Simulation summary

bare (112̄0) face of 4H-SiC, surface C atom (bonded to 3 Si, and to Zn of the adsorbate; level with the adsorbate-free surface's top heavy atom; one of 2 alike) beside reacted ZnEt2 (split into C2H5Zn (on C and Si) and C2H5 (on Si)), areal coverage of 0.93 per square nanometer
functional: r2SCAN+rVV10
remark: other products may be lower
smallest bonded C–Si distance: 1.80 Å
longest C-Si bond distance: 1.89 Å
carbon–zinc bond distance to the adsorbate: 2.06 Å